Computed values

| Compound | Space group | Functional | Imaginary part of the dielectric constant due to interband transitions at 0.5 eV | Imaginary part of the dielectric constant due to interband transitions at 0.75 eV | Imaginary part of the dielectric constant due to interband transitions at 1 eV | Imaginary part of the dielectric constant due to interband transitions at 1.25 eV | Imaginary part of the dielectric constant due to interband transitions at 1.5 eV | Imaginary part of the dielectric constant due to interband transitions at 2 eV |
|---|---|---|---|---|---|---|---|---|
| BaPtIn2Sn | I4mm | r²SCAN | 33 | 26 | 20 | 20 | 20 | 19 |